{"compound": "bcc Mo(110) with 8.0 F atoms per nm², deposited at random and annealed", "system": "mean of 2 samples, 112 Å² surface cell", "method": "r2SCAN meta-GGA", "remark": "not checked against measurements", "share of surface-reflected electrons that conserve k∥": 0.46, "electron band-switching probability on reflection": 0.34}
{"compound": "bcc W(100) with 3.7 Cl atoms per nm², deposited at random and annealed", "system": "mean of 2 samples, 161 Å² surface cell", "method": "r2SCAN meta-GGA", "remark": "not checked against measurements; the bare face reconstructs in this cell", "share of surface-reflected electrons that conserve k∥": 0.63, "electron band-switching probability on reflection": 0.34}